DFT results

formula	space group	case	method	remark	formation enthalpy [eV]
Zn₈S₃Se₅	R3m	V_S⁰ defect (site 1 of 3), 48-atom cell, from the pure elements	optPBE-vdW	doubtful: it includes the strain energy of another functional's geometry	3.49
Sn₄GeSe₁₀	P3̄m1	Liᵢ⁰ defect, 45-atom cell, from the pure elements	MACE-MPA-0+D3(BJ) (machine-learned potential)	-	-1.95
BaPd₆Ge₄	P6̄m2	V_Ge⁰ defect (10-fold site), 33-atom cell, from the pure elements	r²SCAN	-	1.15
MgSc₂GeO₆	R3	Mg_Sc⁰ defect (site 1 of 2), 40-atom cell, from the pure elements	WC	doubtful: it includes the strain energy of another functional's geometry	4.76
Zr₅Ti₃N₈	Cmm2	V_Ti⁰ defect (site 1 of 2), 32-atom cell, from the pure elements	HSE	doubtful: it includes the strain energy of another functional's geometry	2.95
FeCo₂Al₄	I4/mmm	Co_Al⁰ defect, 28-atom cell, from the pure elements	r²SCAN	doubtful: it includes the strain energy of another functional's geometry	1.60
NbRu3Co2Al4	P4mm	neutral Al vacancy (site 3 of 4), 40-atom cell, from the pure elements	GGA-PBEsol	-	4.46
VTiTaC3	P3m1	neutral C vacancy (next to 3 Ta and 3 Ti), 24-atom cell, from the pure elements	r²SCAN+rVV10	-	1.22
Pt5Ni3Si8	Pm	neutral Pt vacancy (site 1 of 5), 32-atom cell, from the pure elements	optB88-vdW	doubtful: it includes the strain energy of another functional's geometry	1.34
Ta3Mo5	P4/mmm	neutral Ta vacancy (site 2 of 2), 32-atom cell, Ta-rich	r²SCAN	-	5.03
InSe₂	-	V_In⁰ defect in a sheet, 24-atom cell, In-rich	DFT-LDA	doubtful: it includes the strain energy of another functional's geometry	3.45
TiPt₄S₁₀	P3̄m1	V_Pt⁰ defect (site 2 of 2), 45-atom cell, from the pure elements	r²SCAN+D3(BJ)-ATM	-	5.03
PtPdF₅	C2/c	Cuᵢ⁰ defect, 28-atom cell, from the pure elements	GGA-PBEsol	doubtful	0.15
Mn12Ge5	R32	neutral Ge vacancy (11-fold site), 34-atom cell, Mn-rich	r²SCAN+rVV10	doubtful: it includes the strain energy of another functional's geometry	1.10
LaCuO₃	Imma	V_O⁰ defect (6-fold site), 40-atom cell, from the pure elements	SOGGA	doubtful: it includes the strain energy of another functional's geometry	1.42
Ge₅Si₂C	Cm	Si_C⁰ defect, 32-atom cell, from the pure elements	GAM	doubtful: it includes the strain energy of another functional's geometry	-1.68